Calculated properties

Task: estimate the r2SCAN+rVV10 result for CsLuO2 [P6_3/mmc].
Answer: D_calc 8.12 g/cc and E_coh 5.72 eV atom⁻¹
Experiment gives CsLuO2 (phase not stated) a density of 7.8 g/cm³.

Q: What does r²SCAN give for melilite-type Ba2ZnGe2OS6?
A: The D_calc is 3.82 g/cc, the energy relative to competing phases is -19 meV atom⁻¹ and the E_coh is 4.29 eV atom⁻¹.
When Ba2ZnGe2OS6 (P-421m) is measured, the density is 3.85 g/cm³ (tetragonal, calculated from lattice parameters, X-ray).

Task: estimate the r²SCAN result for SmPt3Si [P4mm].
Answer: D_calc 14.09 g/cc, energy relative to competing phases -30 meV atom⁻¹ and DOS(EF) 0.47 per eV per atom

Task: estimate the GGA-PBEsol result for LiSi11BO24 [P1].
Answer: D_calc 1.54 g/cc

Task: estimate the GGA-PBEsol result for Mg3(BO3)2 [Pnnm].
Answer: D_calc 3.09 g/cc
When it is measured, the density is 3.11 g/cm³ (kotoite).

Q: What does r²SCAN give for YOF [P4222]?
A: The D_calc is 5.20 g/cc, the energy relative to competing phases is 74 meV atom⁻¹ and the E_coh is 6.75 eV atom⁻¹.
Experimentally, YOF (rhombohedral, R-3m) has a density of 5.23 g/cm³ (powder, X-ray density, X-ray diffraction).

Q: What does r2SCAN+rVV10 give for inverse perovskite Ca3TlN?
A: The D_calc is 4.79 g/cc, the energy relative to competing phases is 25 meV atom⁻¹, the E_coh is 3.55 eV atom⁻¹ and the DOS(EF) is 0.55 per eV per atom.

Q: What does r²SCAN give for CsBi2F7 [C2/c]?
A: The D_calc is 6.50 g/cc, the energy relative to competing phases is 5 meV atom⁻¹ and the E_coh is 3.85 eV atom⁻¹.

Q: What does r2SCAN+rVV10 give for YAgS2 [I4_1md]?
A: The D_calc is 5.01 g/cc, the energy relative to competing phases is 20 meV atom⁻¹ and the E_coh is 4.97 eV atom⁻¹.

Q: What does r2SCAN+rVV10 give for LiB2PS2 [I-4m2]?
A: The D_calc is 2.50 g/cc, the energy relative to competing phases is 108 meV atom⁻¹ and the E_coh is 4.66 eV atom⁻¹.

Q: What does r²SCAN give for Pd2HfAl [P6_3/mmc] (ISPIN = 1)?
A: The D_calc is 10.41 g/cc, the E_coh is 5.36 eV atom⁻¹ and the DOS(EF) is 0.664 per eV per atom.

Q: What does r2SCAN+rVV10 give for hexagonal Ge8Sb2Te11?
A: The D_calc is 6.31 g/cc, the energy relative to competing phases is 36 meV atom⁻¹ and the E_coh is 3.16 eV atom⁻¹.
When Ge8Sb2Te11 (phase not stated) is measured, the density is 6 g/cm³ (experimental, crystalline state).

Q: What does optB86b-vdW give for ordered Zr0.5Ti0.5Se2 [P2/m]?
A: The D_calc is 5.41 g/cc, the energy relative to competing phases is 19 meV atom⁻¹ and the DOS(EF) is 0.19 per eV per atom.

Task: estimate the r2SCAN+rVV10 result for NbSiSb [P4/nmm].
Answer: D_calc 7.41 g/cc, energy relative to competing phases -40 meV atom⁻¹, E_coh 5.29 eV atom⁻¹ and DOS(EF) 0.16 per eV per atom

Q: What does r2SCAN+rVV10 give for KNdTe4 [P4/nbm]?
A: The D_calc is 5.54 g/cc and the energy relative to competing phases is -2 meV atom⁻¹.

Task: estimate the GGA-PBE result for platinum monoboride [P-3m1].
Answer: D_calc 14.53 g/cc, energy relative to competing phases 6 meV atom⁻¹, E_coh 6.08 eV atom⁻¹ and DOS(EF) 0.09 per eV per atom
Measurements on PtB (P63/mmc) find a density of 17.253 g/cm³ (X-ray).

Task: estimate the r²SCAN result for PbZn26OS26 [P1].
Answer: D_calc 4.32 g/cc and E_coh 3.21 eV atom⁻¹

Task: estimate the vdW-DF3-opt2 result for ordered Sn0.5Ge0.5O [P2_1].
Answer: D_calc 5.16 g/cc

Task: estimate the r2SCAN+rVV10 result for orthorhombic osmium diboride.
Answer: D_calc 12.88 g/cc, energy relative to competing phases -2 meV atom⁻¹, E_coh 7.29 eV atom⁻¹ and DOS(EF) 0.18 per eV per atom
When it is measured, the density is 12.83 g/cm³ (orthorhombic, theoretical density).

Q: What does r2SCAN+rVV10 give for lanthanum trihydride [Fm-3m]?
A: The D_calc is 5.50 g/cc, the energy relative to competing phases is -32 meV atom⁻¹ and the E_coh is 3.51 eV atom⁻¹.
Measurements on it find a density of 5.14 g/cm³ (powder).

Task: estimate the r2SCAN+rVV10 result for V2Mo2O11 [P-1].
Answer: D_calc 4.10 g/cc, energy relative to competing phases 24 meV atom⁻¹ and E_coh 5.81 eV atom⁻¹

Q: What does r2SCAN+rVV10 give for RbLuS2 [R-3m]?
A: The D_calc is 5.25 g/cc, the energy relative to competing phases is -209 meV atom⁻¹ and the E_coh is 5.02 eV atom⁻¹.

Q: What does r²SCAN give for potassium strontium vanadate [Pnma]?
A: The D_calc is 3.72 g/cc, the energy relative to competing phases is -41 meV atom⁻¹ and the E_coh is 5.55 eV atom⁻¹.

Task: estimate the r2SCAN+rVV10 result for NaCl-type lanthanum monotelluride.
Answer: D_calc 6.56 g/cc, energy relative to competing phases -180 meV atom⁻¹, E_coh 5.21 eV atom⁻¹ and DOS(EF) 0.69 per eV per atom
As measured, LaTe (Fm-3m) has a density of 6.68 g/cm³ (cubic, theoretical density).

Q: What does r2SCAN+rVV10 give for Sr3Sn4Se7 [Cm]?
A: The D_calc is 5.28 g/cc and the E_coh is 4.02 eV atom⁻¹.

Task: estimate the r²SCAN result for LiPbF3 [Amm2].
Answer: D_calc 7.36 g/cc, energy relative to competing phases 12 meV atom⁻¹ and E_coh 4.20 eV atom⁻¹

Q: What does r²SCAN give for Zr2TcCo [Fm-3m]?
A: The D_calc is 8.25 g/cc, the E_coh is 5.98 eV atom⁻¹ and the DOS(EF) is 0.428 per eV per atom.

Q: What does GGA-PBE give for LiPt2Ga [Fm-3m]?
A: The D_calc is 13.94 g/cc, the energy relative to competing phases is -90 meV atom⁻¹, the E_coh is 4.54 eV atom⁻¹ and the DOS(EF) is 0.55 per eV per atom.

Task: estimate the r2SCAN+rVV10 result for 4H-lead iodide [P6_3mc].
Answer: D_calc 6.01 g/cc, energy relative to competing phases -732 meV atom⁻¹ and E_coh 2.74 eV atom⁻¹
As measured, PbI2 (P-3m1) has a cohesive energy of 139.7 kcal/mol. As measured, PbI2 (hexagonal, layered, P-3m1) has a density of 6.2 g/cm³.

Q: What does r2SCAN+rVV10 give for NaCl-type lanthanum nitride?
A: The D_calc is 6.86 g/cc and the E_coh is 6.10 eV atom⁻¹.
Measurements on it find a density of 6.9 g/cm³ (X-ray density) and a cohesive energy of 289 kcal/mol (six-coordinate structure).

Task: estimate the r²SCAN result for BiCd2O2(PO4) [Cmc2_1].
Answer: D_calc 6.85 g/cc, energy relative to competing phases -20 meV atom⁻¹ and E_coh 4.29 eV atom⁻¹

Q: What does GGA-PBEsol give for Pd7SnS [Amm2]?
A: The D_calc is 10.84 g/cc and the DOS(EF) is 0.42 per eV per atom.